Computed values

a 3-atom Fe cluster on monolayer h-BN, lowest flat-lying form by r²SCAN+rVV10 → shortest intracluster Fe–Fe distance 2.16 Å, shortest distance to a surface N atom 2.13 Å, net Bader charge of the cluster 0.49 e, net Hirshfeld spin moment of the cluster 10.0 μ_B, adhesion energy relative to the free cluster frozen in its supported geometry (positive = bound) 0.95 eV